Simulation summary

MgZnTeSe in P3m1, temperature: 900, bands: hse06, carriers: electrons, doping: 19 by strained cells' stresses (r2SCAN) -> longitudinal modulus, as AMSET was given it 75 GPa